[PBE] Sr3ZrTi2O9 in P4/mmm, +2.4% biaxial strain in the (001) plane, other dimensions held: strain energy per atom = 16.88 meV atom⁻¹, average in-plane stress (tensile positive) = 8.251 GPa
[LDA] orthorhombic Sc2InN3 in No. 71, +6.75% shear strain between [100] and [010]: strain energy per atom = 25.00 meV atom⁻¹, shear stress = 10.50 GPa
[PET-OMat-S (machine-learned potential)] trigonal TaSiC2 in No. 156, +2.4% biaxial strain in the (0001) plane, other dimensions held: strain energy per atom = 17.72 meV atom⁻¹, average in-plane stress (tensile positive) = 9.217 GPa
[MEAM (force field)] tetragonal TiNiAl2 in No. 139, +1.5% uniaxial strain along [001] (remark: doubtful: it relaxed to a cell whose proportions differ from the given one's by over 8%): strain energy per atom = 0.461 meV atom⁻¹, stress along the uniaxial loading direction (positive for tension) = 0.618 GPa
[PBE] beta-Y2Si2O7 in C2/m, +1% uniaxial strain along [001], other dimensions held: strain energy per atom = 0.697 meV atom⁻¹, stress along the uniaxial loading direction (positive for tension) = 1.859 GPa
[SevenNet-0 (machine-learned potential)] orthorhombic Pb3HfNb2O9 in No. 65, +3% uniaxial strain along [010]: strain energy per atom = 4.788 meV atom⁻¹, stress along the uniaxial loading direction (positive for tension) = 3.706 GPa
[optB88-vdW] trigonal titanium disulfide (TiS2) in No. 164, +2.4% uniaxial strain along [1-100]: strain energy per atom = 3.990 meV atom⁻¹, stress along the uniaxial loading direction (positive for tension) = 3.006 GPa
[PET-OMAD-S+D3(BJ) (machine-learned potential)] SnSi4C5 in R3m, +1.5% biaxial strain in the (0001) plane: strain energy per atom = 7.603 meV atom⁻¹, average in-plane stress (tensile positive) = 7.051 GPa
[LDA] trigonal Y2InN3 in No. 164, -2% uniaxial strain along [0001]: strain energy per atom = 4.995 meV atom⁻¹, stress along the uniaxial loading direction (positive for tension) = -5.771 GPa
[MACE-MPA-0 (machine-learned potential)] CaCdZn10 in P6/mmm, +2.4% uniaxial strain along [11-20]: strain energy per atom = 1.276 meV atom⁻¹, stress along the uniaxial loading direction (positive for tension) = 0.951 GPa
[PET-MAD-S 1.6 (machine-learned potential)] orthorhombic GeSi3O8 in No. 71, +1.5% biaxial strain in the (001) plane, other dimensions held: strain energy per atom = 9.286 meV atom⁻¹, average in-plane stress (tensile positive) = 11.65 GPa
[PET-OMAD-S+D3(BJ) (machine-learned potential)] SnF4 in I4/mmm, -1.6% biaxial strain in the (001) plane: strain energy per atom = 6.277 meV atom⁻¹, average in-plane stress (tensile positive) = -5.014 GPa
[SevenNet-0 (machine-learned potential)] Sr2TiNbO6 in I4/m, +1% biaxial strain in the (001) plane: strain energy per atom = 2.019 meV atom⁻¹, average in-plane stress (tensile positive) = 2.498 GPa
[PBE+D3(BJ)] monoclinic Hf2P3I3 in No. 6, -2% biaxial strain in the (001) plane: strain energy per atom = 5.593 meV atom⁻¹, average in-plane stress (tensile positive) = -1.568 GPa
[MACE-MPA-0+D3(BJ) (machine-learned potential)] M'-yttrium tantalate in No. 13, +1.6% uniaxial strain along [100]: strain energy per atom = 2.333 meV atom⁻¹, stress along the uniaxial loading direction (positive for tension) = 3.779 GPa
[PBE+D3(BJ)] hexagonal WSnS4 in No. 187, +2.4% biaxial strain in the (0001) plane: strain energy per atom = 16.27 meV atom⁻¹, average in-plane stress (tensile positive) = 5.424 GPa